First-principles data

Task: estimate the PBE0-D3(BJ)//ωB97X-D3(BJ) result for the gas-phase insertion Pt(CH3)3Cp + SiHCl → Pt(SiHClCH3)(CH3)2Cp (remark: the same calculation in ωB97M-V missed its lab check on activation energies).
Answer: singlet TS enthalpy relative to isolated reactants (T = 298 K) -3.5 kJ/mol